Calculated properties

With optB86b-vdW, we obtain for Bi₂SbSe₃ (P3m1, No. 156) (remark: doubtful: it includes the strain energy of another functional's geometry) a ΔHf of -0.27 eV/atom. Calculations on BeZn2O3 (Imm2) with GGA-PBE yield a ΔHf of -1.81 eV/atom. Calculations on CPb₂ (Imma, No. 74) with LDA yield a ΔHf of 0.77 eV/atom. With AM05, we obtain for Ni3CuSn2 (P-6m2) a ΔHf of -0.13 eV/atom. With SevenNet-0 (machine-learned potential), we obtain for B₂FeMo (I4₁md, No. 109) a ΔHf of -0.48 eV/atom. With GGA-PBEsol, we obtain for Ge₅Si (P2/m, No. 10) a ΔHf of 0.01 eV/atom. With GGA-PBEsol, we obtain for Ge3C (P-4m2) a ΔHf of 0.49 eV/atom. Calculations on AgMo (Cmme, No. 67) with SevenNet-l3i5 (machine-learned potential) (remark: doubtful: it relaxed to a cell whose proportions differ from the given one's by over 8%) yield a ΔHf of 0.24 eV/atom. With WC, we obtain for GeHf₂Sn (P3m1, No. 156) (remark: doubtful: it includes the strain energy of another functional's geometry) a ΔHf of 0.27 eV/atom. Calculations on C14 Ni₃SiTa₂ with GGA-PBE yield a ΔHf of -0.47 eV/atom. Calculations on trirutile-type lithium hexafluoromolybdate(IV) with GGA-PBEsol yield a ΔHf of -2.69 eV/atom. Calculations on α-titanium aluminum carbide 312 with r²SCAN (remark: doubtful: it includes the strain energy of another functional's geometry) yield a ΔHf of -0.92 eV/atom. Calculations on GeTlZn (P6₃mc, No. 186) with PET-MAD-S 1.6 (machine-learned potential) yield a ΔHf of 0.18 eV/atom. With GGA-PBE, we obtain for C₂CrMo₂ (P4/mbm, No. 127) a ΔHf of 0.20 eV/atom. Calculations on germanium carbide (GeC) (P6₃/mmc, No. 194) (starting model isostructural with NiAs) with PBEsol+D3(BJ) yield a ΔHf of 1.20 eV/atom. With PBE+D3(BJ), we obtain for I₈TiZr (P2, No. 3) a ΔHf of -1.17 eV/atom. With SCAN, we obtain for magnesium germanium arsenide (MgGeAs₂) (P3m1, No. 156) a ΔHf of -0.20 eV/atom. With LAK, we obtain for CeCuO₄Zn (I4mm, No. 107) (remark: doubtful: it includes the strain energy of another functional's geometry) a ΔHf of -2.18 eV/atom. With GGA-PBE, we obtain for MgPbS₃Sn (I4mm, No. 107) (remark: doubtful: it includes the strain energy of another functional's geometry) a ΔHf of -0.73 eV/atom. Calculations on Ag5CuSn2 (Pmm2) with PBEsol+D3 (remark: doubtful: it includes the strain energy of another functional's geometry) yield a ΔHf of -0.04 eV/atom. Calculations on AlAsPSc (Pmn2₁, No. 31) with PET-OMat-S (machine-learned potential) yield a ΔHf of -0.75 eV/atom. Calculations on NNbTa (P31m, No. 157) with BLYP (remark: doubtful: it includes the strain energy of another functional's geometry) yield a ΔHf of -0.83 eV/atom. With PET-OMat-S (machine-learned potential), we obtain for TiNbPt4Al2 (P4/mmm) a ΔHf of -0.81 eV/atom. With GGA-PBEsol, we obtain for BaHf₂O₆Sr (P4/mmm, No. 123) a ΔHf of -3.50 eV/atom. Calculations on Ag₄CO₆Si (C2, No. 5) with GGA-PBE yield a ΔHf of -0.89 eV/atom. With rVV10, we obtain for CaSnO2 (P4mm) a ΔHf of -2.14 eV/atom. With PET-OMat-S (machine-learned potential), we obtain for HfN₄Nb₂Ta (P3m1, No. 156) (ordering with P3m1 symmetry, 10% of pairs unlike) a ΔHf of -1.25 eV/atom. Calculations on SnPt2Se6 (P-3m1) with rev-vdW-DF2 yield a ΔHf of -0.36 eV/atom. With PET-OMat-S (machine-learned potential), we obtain for In2AlP2As (P3m1) a ΔHf of -0.30 eV/atom. With GGA-PBEsol, we obtain for Mo₂Si₈TiZr (Pm, No. 6) a ΔHf of -0.46 eV/atom. With LDA, we obtain for Cd₂MgSSe₂ (I4̄m2, No. 119) (remark: doubtful: it includes the strain energy of another functional's geometry) a ΔHf of -0.79 eV/atom. With GGA-PBE, we obtain for N₈Pb₃Si₃ (P6̄, No. 174) (remark: doubtful: it includes the strain energy of another functional's geometry) a ΔHf of 0.17 eV/atom.